Calculated properties

At the DFT-HSE06 level, monoclinic GeSi$_{3}$C$_{3}$Sn in Cm, monoclinic (-0.5% (010) biaxial strain) shows a calculated VBM–CBM gap of 0.57 eV.
According to DFT-r2SCAN, rhombohedral GeSc$_{2}$Se$_{4}$ in R3m, rhombohedral has a calculated VBM–CBM gap of 0.18 eV.
At the DFT-HSE06 level, tetragonal Cu$_{2}$IrHg in P4/mmm, tetragonal shows a calculated VBM–CBM gap of 0.00 eV.
At the DFT-HSE06 level, monoclinic Nb$_{6}$Pt$_{3}$CuNi$_{2}$ in C2/m, monoclinic (under 10 GPa) shows a calculated VBM–CBM gap of 0.00 eV.
According to DFT-HSE06, tetragonal Sc$_{6}$PdAuIn$_{4}$ in I4/mmm, tetragonal has a calculated VBM–CBM gap of 0.00 eV.
At the DFT-HSE06 level, tetragonal Rb$_{2}$SeCl$_{4}$Br$_{2}$ in I4/mmm, tetragonal shows a calculated VBM–CBM gap of 2.71 eV.
According to MS-B86bl, monoclinic gallium arsenide in C2/m, monoclinic has a calculated VBM–CBM gap of 0.37 eV. Experimentally, GaAs (cubic, F-43m) has a band gap of 1.42 eV (direct).
According to PBEsol0, tetragonal Mg$_{5}$ZnO$_{6}$ in P$\bar{4}$m2, tetragonal has a calculated VBM–CBM gap of 4.68 eV.
According to HISS, monoclinic Ca$_{3}$Cd$_{6}$BiSb$_{2}$ in C2/m, monoclinic has a calculated VBM–CBM gap of 0.00 eV.
According to DFT-HSE06, tetragonal Na$_{2}$LiTaS$_{4}$ in P$\bar{4}$2m, tetragonal has a calculated VBM–CBM gap of 4.19 eV.
At the DFT-HSE06 level, NiAs-type titanium arsenide ([11$\bar{2}$0], [1$\bar{1}$00] shear strain component = +4.5%) shows a calculated VBM–CBM gap of 0.00 eV.
At the DFT-HSE06 level, monoclinic Cu$_{2}$HgGeS$_{2}$Te$_{2}$ in C2, monoclinic (+2% (010) biaxial strain) shows a calculated VBM–CBM gap of 0.70 eV.
At the DFT-HSE06 level, tetragonal MgLu$_{2}$Al$_{7}$ in P$\bar{4}$m2, tetragonal shows a calculated VBM–CBM gap of 0.00 eV.
At the RS-DDH level, monoclinic Mg$_{4}$NbPN$_{6}$ in Cm, monoclinic (same cell size and shape as Mg$_{4}$AsPN$_{6}$) shows a calculated VBM–CBM gap of 4.07 eV.
According to DFT-PBEsol, orthorhombic Mg$_{2}$CuAl in Amm2, orthorhombic has a calculated VBM–CBM gap of 0.00 eV.
According to HISS, triclinic Nb$_{2}$TiSnS$_{8}$ in P$\bar{1}$, triclinic has a calculated VBM–CBM gap of 0.00 eV.